First-principles data

Within r2SCAN+rVV10, the reaction Ge2H5* → GeH2* + GeH3* (decomposition of an adsorbed fragment; the group's GeH3 moves to a surface Ge atom that is three or more bonds from its site, and its Ge atom bonds to a surface Ge atom that is bonded to its site) at the two atoms of one dimer (Ge-Ge2H5 and Ge-H) on otherwise clean Si(001)-2×1, with its top layer of Ge (2.36 nm² cell) (remark: this method missed its lab check on barriers; a lower path may exist; other bonds change too) is found to have a barrier height of 2.31 eV and a reverse activation energy from an intermediate of 3.05 eV.